Computed values

r2SCAN run on Mo2ReS3Se3, sheet (remark: doubtful) finished: E_vac − EF = 4.20 eV
PBE run on C, free-standing 2D crystal, -3% equibiaxial in-plane strain (remark: doubtful) finished: E_vac − EF = 4.29 eV
HSE06 run on Se1 Te1 Ti1, free-standing 2D crystal (remark: doubtful: this k-mesh is coarse for a metal) finished: E_vac − EF = 4.90 eV
PBE run on Ni1 O1, free-standing 2D crystal, uniaxially strained in-plane by -0.8%, normal to a shortest lattice vector finished: E_vac − EF = 4.90 eV
LDA run on Hf1 S1 Te1, free-standing 2D crystal (remark: doubtful) finished: E_vac − EF = 5.07 eV
PBEsol run on S4 Sn1 Ta1, free-standing 2D crystal, fixed TaSnSe₄ cell finished: E_vac − EF = 5.73 eV
r2SCAN run on O2 V1, free-standing 2D crystal finished: E_vac − EF = 6.92 eV
r2SCAN run on Ce1 La1 Te6, free-standing 2D crystal (remark: doubtful) finished: E_vac − EF = 4.99 eV
revPBE run on Re1 Se10 Sn2 Ti2, free-standing 2D crystal (remark: doubtful) finished: E_vac − EF = 5.32 eV
vdW-DF-cx run on Sn4S5Te2Se, sheet, +1% biaxial strain in its plane finished: E_vac − EF = 5.31 eV
PBEsol run on As1 Cl1 Fe2, free-standing 2D crystal (remark: doubtful) finished: E_vac − EF = 5.27 eV
HSEsol run on ordered PdSe₀.₅Te₀.₅, free-standing 2D crystal (remark: doubtful: this k-mesh is coarse for a metal) finished: E_vac − EF = 4.91 eV